Simulation summary

| crystal | symmetry | case | functional | density of states within about 0.4 eV of the Fermi level [states/eV per atom] |
|---|---|---|---|---|
| Ti<sub>8</sub>C<sub>3</sub>N<sub>2</sub> | C2/m, No. 12 | Bi substituting for Ti (next to 3 C and 1 N), 1 in 16 | DFT (r2SCAN) | 0.512 |
| Pd7InSb2As2 | C2/m | P substituting for As, 1 in 8 | DFT (r2SCAN) | 0.326 |
| TiZr<sub>2</sub>TaSe<sub>8</sub> | C2/m, No. 12 | Br substituting for Se (site 1 of 4), 1 in 16 | HSE12 | 0.135 |
| LaCu3 | P63/mmc | - | optB86b-vdW | 0.604 |